Computed values

Q: What does PBEsol + Kubo-Greenwood give for random substitution of copper by nickel in cubic Cu (copper) [Fm-3m] (concentration of 5.8 per 100 host sites, no thermal vibrations, isotropic average)?
A: The residual (zero-temperature) resistivity is 4.2 μΩ cm and the residual resistivity per unit defect concentration is 0.73 μΩ cm per % of sites.

Task: estimate the r²SCAN + Kubo-Greenwood on PBEsol geometries result for randomly placed Ru atoms on Ti sites in TiSi2 [Fddd] (2.9 per 100 lattice sites, or 9% of the Ti sites, atoms at rest, averaged over directions).
Answer: residual (zero-temperature) resistivity 94.7 μΩ cm and residual resistivity per unit defect concentration 33 μΩ cm per % of sites